Computed values

With PET-OMAD-S (machine-learned potential), we obtain for LuCuSn2 [P4/nmm, no. 129] a shear modulus (VRH average) of 35.97 GPa, a Young's modulus (Voigt–Reuss–Hill average) of 91.97 GPa, a C11 of 126.9 GPa, a C12 of 53.41 GPa, a C13 of 38.41 GPa and a C33 of 111.9 GPa.
With revPBE0, we obtain for GaAl4P2As3 [R3m, no. 160] a computed minimum direct band gap of 3.245 eV.
Calculations on CH4N2Se [P21212, no. 18] (external pressure of 3 GPa) with HSE06+D3 yield a CBM effective mass of 1.10 m₀.
Calculations on C12H12N2Po2 [P-1] with rVV10 yield a bulk modulus B_0 of 13 GPa.
With rVV10, we obtain for CSe2 [Cmce, no. 64] (external pressure of 3 GPa) a computed minimum direct band gap of 1.225 eV.
With evGW0@r2SCAN, we obtain for Li7TaO6 [R3, no. 146] ((10-10) plane strained biaxially by +1%) a computed energy gap of 7.34 eV.
Calculations on Ca2Pt2Zn [Immm, no. 71] with DFT (r2SCAN) yield a bulk modulus B_0 of 88 GPa.
With DFT (r2SCAN), we obtain for Co2Fe5Ni5 [C2/m, no. 12] an average Fe-site bond length (12 nearest neighbors) of 2.515 Å.
With PBEsol+DMFT, we obtain for NbPdSi [Pnma, no. 62] (+2% strain along the [100] axis, no transverse cell relaxation) a largest screened d-shell local moment in the paramagnetic phase of 0.129 Bohr magnetons, a max. d-shell μ_inst of 1.743 Bohr magnetons and a quasiparticle mass enhancement factor m*/m_b of 1.102.
Calculations on Au2CuSn [Fm-3m, no. 225] (external pressure of 4 GPa) with DFT (PBEsol) yield an electronic density of states near the Fermi level (within about 0.2 eV) of 0.261 states/eV per atom and an average electron speed at the Fermi level of 9.577 10⁵ m/s.
Calculations on Au5Zn3 [P4/mmm] (at 20 GPa) with DFT (PBEsol) yield an atomic volume of 14.3 Å^3/atom.
Calculations on K4NaLiB2P4 [Cm] with WC yield an E_form of -0.39 eV per atom.
Calculations on Ti6PtIn [Pm-3, no. 200] (external pressure of 1.5 GPa) with PBEsol+DMFT yield a largest screened d-shell local moment in the paramagnetic phase of 0.230 Bohr magnetons, a max. d-shell μ_inst of 1.660 Bohr magnetons and a quasiparticle mass enhancement factor m*/m_b of 1.230.
Calculations on C14H10 [P21, no. 4] with HSE06+D3(BJ) yield a computed minimum direct band gap of 3.665 eV.
With DFT (r2SCAN), we obtain for orthorhombic Ag3Sn a d_max from Ag to its first coordination shell of 3.036 Å.
Calculations on Pd3Te8 [R-3, no. 148] with SCAN (remark: doubtful: it includes the strain energy of another functional's geometry) yield an E_form of -0.28 eV per atom.
Calculations on TiPt2S3Se3 [P3m1] (on the lattice of HfPt2S3Se3) with rVV10 yield a shear modulus (VRH average) of 25.19 GPa, a Young's modulus (Voigt–Reuss–Hill average) of 61.47 GPa, a C11 of 132.7 GPa, a C12 of 34.37 GPa, a C13 of 18.26 GPa and a C33 of 25.81 GPa.
With r2SCAN+rVV10, we obtain for Fe2AsI [R3m, no. 160] a magnetic moment of 1.37 μB per atom.
With hybrid DFT (HSE06), we obtain for CsKMoOF5 [Imm2, no. 44] a largest atomic spin magnetic moment of 0.909 Bohr magnetons.
With hybrid DFT (HSE06), we obtain for tetragonal GeS2 [I-42d] a computed energy gap of 3.89 eV. In the lab, GeS2 (phase not stated) shows a band gap of 3.4 eV.
With DFT (PBEsol), we obtain for PbGe2Si5 [Pmm2] (at 2 GPa) a power reflection coefficient at 589 nm of 47.12 %, a real part of the complex refractive index at 589 nm of 5.081, a real part of the complex refractive index at 193 nm of 0.738 and a k (193 nm) of 2.532.
With SevenNet-0 (machine-learned potential), we obtain for IrRh2Pt12 [I4/m, no. 87] (external pressure of 10 GPa) an atomic volume of 14.9 Å^3/atom.
With hybrid DFT (HSE06), we obtain for InBiS2 [C2/m] a computed energy gap of 0.00 eV.
Calculations on YScCTe [P63mc] with PET-OMAD-S (machine-learned potential) yield an atomic volume of 19.6 Å^3/atom.